DFT results

1. CaEuTi2O6 in I-42m: DFT-LDA density 5.815 g/cm³, mean distance to the nearest neighbour 2.029 Å, lattice constant a 5.321 Å, lattice constant c 7.742 Å, mean distance from the Ca site to its 12 nearest neighbours 2.697 Å
2. HfSi3C4 in P3m1: DFT (PBEsol) density 5.543 g/cm³, mean distance to the nearest neighbour 1.919 Å, lattice constant a 3.188 Å, lattice constant c 10.58 Å, mean distance from the Hf site to its 4 nearest neighbours 2.098 Å